Computed values

| crystal | case | method | remark | initial-state S 2p3/2 chemical shift referenced to S bonded to 4 F atoms in the free SF₄ molecule [eV] |
|---|---|---|---|---|
| Si₀.₅Ge₀.₅(100)-2×1 with 1 ML of H (one on every dimer atom) | S atom (in F3S; bonded to 3 F, and to Ge of the surface) of reacted SF4 (split into F3S (on Ge) and F (on Si)), θ = 0.82 nm⁻² | r2SCAN ΔSCF on r2SCAN+rVV10 geometries | not checked against measurements; one random arrangement of the alloy; other products may be lower | -3.11 |